Simulation summary

When a film, in (110) orientation, of IrCuAl₂ (approx. thickness 8 Å, Ta instead of the outermost Al) is calculated with rSCAN, the density of states N(E) averaged over approximately E_F ± 0.2 eV is 0.530 states/eV per atom.

When a 2D sheet of zirconium(IV) telluride (P3̄m1, No. 164) (thickness of 3 layers) is calculated with r²SCAN, the density of states N(E) averaged over approximately E_F ± 0.2 eV is 0.260 states/eV per atom.

When the TiVO₄ (010) surface (Cmmm, No. 65) (6.5 Å thick film) is calculated with GGA-PBEsol, the density of states N(E) averaged over approximately E_F ± 0.2 eV is 0.245 states/eV per atom, the spin polarization ratio near the Fermi energy is 97.39 % and the maximum site-projected spin moment is 0.969 μ_B.

We ran r2SCAN+rVV10 on the Ni₂Al₅ (100) surface (C2/m, No. 12) (8.9 Å thick film) and found that its density of states N(E) averaged over approximately E_F ± 0.2 eV is 0.334 states/eV per atom.

When the Hf₂Ti₂NbN₅ (010) surface (Imm2, No. 44) (4.4 Å thick film) is calculated with r²SCAN, the density of states N(E) averaged over approximately E_F ± 0.2 eV is 0.523 states/eV per atom.

We ran DFT-LDA on the Pt₂Si₃ (0001) surface (P6₃/mmc, No. 194) (6.1 Å thick film) (remark: doubtful) and found that its density of states N(E) averaged over approximately E_F ± 0.2 eV is 0.368 states/eV per atom.

When the elemental selenium (110) surface (Pbam, No. 55) (14.5 Å thick film) is calculated with GGA-PBEsol (remark: doubtful), the density of states N(E) averaged over approximately E_F ± 0.2 eV is 0.445 states/eV per atom.

We ran AM05 on a (010) film of TaWMo (about 14 Å thick (on the ordered crystal's own axes), with Ti for the outermost Mo) and found that its density of states N(E) averaged over approximately E_F ± 0.2 eV is 1.114 states/eV per atom.

We ran GGA-PBEsol on the ordered W₀.₆Mo₀.₄ (010) surface (Fmmm, No. 69) (4.5 Å thick film) and found that its density of states N(E) averaged over approximately E_F ± 0.2 eV is 0.919 states/eV per atom.

When a sheet of CoTe2 (P-3m1) (3 layers) is calculated with r²SCAN, the density of states N(E) averaged over approximately E_F ± 0.2 eV is 0.489 states/eV per atom.

When the Ti₂BC (100) surface (P2₁/m, No. 11) (4.4 Å thick film) is calculated with rev-vdW-DF2, the density of states N(E) averaged over approximately E_F ± 0.2 eV is 0.537 states/eV per atom.

We ran GGA-PBEsol on the (10-10) surface of ZrOs2 (P63/mmc) (13.4 Å film) and found that its density of states N(E) averaged over approximately E_F ± 0.2 eV is 1.136 states/eV per atom.

We ran GGA-PBE on a film, in (010) orientation, of AuCuSn₂ (approximately 11 Å in thickness, {0001}-oriented in the parent hexagonal frame, silicon in place of the outermost tin) and found that its density of states N(E) averaged over approximately E_F ± 0.2 eV is 0.478 states/eV per atom.

We ran r²SCAN on the (11-20) surface of BaSi2 (P6/mmm) (12.3 Å film) and found that its density of states N(E) averaged over approximately E_F ± 0.2 eV is 0.345 states/eV per atom.

When the PdNiSi₄ (112̄0) surface (R3̄m, No. 166) (5.9 Å thick film) is calculated with rev-vdW-DF2, the density of states N(E) averaged over approximately E_F ± 0.2 eV is 0.465 states/eV per atom.

We ran GGA-PBEsol on the TiNbSi₄ (100) surface (Pmma, No. 51) (3.6 Å thick film) and found that its density of states N(E) averaged over approximately E_F ± 0.2 eV is 0.712 states/eV per atom.

We ran GGA-PBE on the Fe₃Ni₂ (010) surface (Fmmm, No. 69) (7.6 Å thick film) and found that its density of states N(E) averaged over approximately E_F ± 0.2 eV is 1.014 states/eV per atom, its spin polarization ratio near the Fermi energy is -59.56 % and its maximum site-projected spin moment is 2.852 μ_B.

We ran GGA-PBE on ThCr2Si2-type BaPd₂As₂ (I4/mmm, No. 139) and found that its density of states N(E) averaged over approximately E_F ± 0.2 eV is 0.458 states/eV per atom.

We ran r2SCAN+rVV10 on a sheet of HfTiSSe3 (Pm) (2 layers) (remark: doubtful) and found that its density of states N(E) averaged over approximately E_F ± 0.2 eV is 0.081 states/eV per atom.

We ran GGA-PBEsol on MnP-type PtGe (Pnma) and found that its density of states N(E) averaged over approximately E_F ± 0.2 eV is 0.267 states/eV per atom.

When Nb₄CrN₅ (I4/mmm, No. 139) is calculated with vdW-DF-cx (remark: not the ground state), the density of states N(E) averaged over approximately E_F ± 0.2 eV is 0.449 states/eV per atom, the spin polarization ratio near the Fermi energy is 7.60 % and the maximum site-projected spin moment is 2.510 μ_B.

When the BeCo₂Si (110) surface (Fm3̄m, No. 225) (7.5 Å thick film) is calculated with GGA-PBEsol, the density of states N(E) averaged over approximately E_F ± 0.2 eV is 0.650 states/eV per atom.

When the AuCuSn₈ (010) surface (C222, No. 21) (17.4 Å thick film) is calculated with GGA-PBEsol (remark: doubtful), the density of states N(E) averaged over approximately E_F ± 0.2 eV is 0.496 states/eV per atom.

We ran MS2 on LaGa₂ (P6/mmm, No. 191) and found that its density of states N(E) averaged over approximately E_F ± 0.2 eV is 0.520 states/eV per atom and its average Fermi velocity is 4.874 10⁵ m/s.